First-principles data

| compound | symmetry | system | functional | remark | equilibrium activation energy for diffusion by the Os vacancy mechanism, relative to its most stable site (Os-rich limit) [eV] | activation energy for Al-vacancy-mediated diffusion at equilibrium under Os-rich conditions, referenced to the most stable site [eV] | activation energy for Os-vacancy-mediated diffusion at equilibrium under Al-rich conditions, referenced to the most stable site [eV] | equilibrium activation energy for diffusion by the Al vacancy mechanism, relative to its most stable site (Al-rich limit) [eV] |
|---|---|---|---|---|---|---|---|---|
| cubic OsAl | No. 221 | Y solute, Δμ_i ≤ 0 and vacancy E_f ≥ 0 as the only bounds on the rich limits, no limits from other compounds | optB86b-vdW on r2SCAN geometries | the same calculation in r2SCAN missed its lab check; this route is in doubt | 4.03 | 5.62 | 3.13 | 7.67 |